Computed values

crystal	symmetry	system	functional	remark	result
PtNi5Ga2	I4/mmm	-	DFT-PBEsol	-	N(E) within ~0.4 eV of EF 0.973 states/eV per atom; spin polarization around the Fermi energy -26.80 %; largest on-site spin moment 0.336 μ_B
Hf₃Zr₂C₃N₂	Cm, #8	hydrogen atom occupying a carbon lattice site (site 1 of 3), site fraction 1/9	r2SCAN+SOC	-	N(E) within ~0.4 eV of EF 0.215 states/eV per atom
SrPd₃Si	C2/m, #12	silver atom occupying a palladium lattice site (12-fold site), site fraction 1/18	r2SCAN+SOC	-	N(E) within ~0.4 eV of EF 0.396 states/eV per atom
Ti₂TaNbAl₁₀Hg₂	Pmm2, #25	dopants on mutually distant sites	HISS+SOC	-	N(E) within ~0.4 eV of EF 0.358 states/eV per atom
ZrVSe₄	P2₁, #4	-	HSEsol	-	N(E) within ~0.4 eV of EF 0.147 states/eV per atom; spin polarization around the Fermi energy 62.11 %; largest on-site spin moment 1.642 μ_B
PdGa₅	I4/mcm, #140	neutral gallium-on-palladium antisite, 24 atoms per supercell	DFT-PBEsol	doubtful	N(E) within ~0.4 eV of EF 0.294 states/eV per atom
Sc₄GeSe₃	I4/mmm, #139	neutral selenium vacancy (site 1 of 2), 32 atoms per supercell	DFT-HSE06	-	N(E) within ~0.4 eV of EF 0.334 states/eV per atom
Pd₉Cu₂Zn	P4/mmm, #123	aluminum atom occupying a zinc lattice site, site fraction 1/4	DFT-r2SCAN	-	N(E) within ~0.4 eV of EF 0.853 states/eV per atom